{"formula": "K2Cu3(SeO3)4", "sg": "P-1", "xc": "r²SCAN+U", "shortest Se–O distance [Å]": 1.65, "shortest Cu–O distance [Å]": 1.93, "shortest K–O distance [Å]": 2.73}
{"formula": "Rh4GaSi3", "sg": "R3", "xc": "DFT-r2SCAN", "calculated electronic band gap [eV]": 0.00}
{"formula": "La3Ir2In4", "sg": "P-6", "xc": "DFT-r2SCAN", "La 5d orbital occupancy per atom": 2.2, "centre of gravity of the occupied La 5d states with respect to the Fermi energy [eV]": -2.29, "La 4f orbital occupancy per atom": 0.2, "centre of gravity of the occupied La 4f states with respect to the Fermi energy [eV]": -1.63, "Ir 5d orbital occupancy per atom": 8.1, "centre of gravity of the occupied Ir 5d states with respect to the Fermi energy [eV]": -2.25}
{"formula": "Pa2OsSi2", "sg": "Immm", "xc": "DFT-r2SCAN", "lightness (L*)": 80, "colour parameter a*": 1, "CIELAB b*": 5, "C* value in CIELAB color space": 5}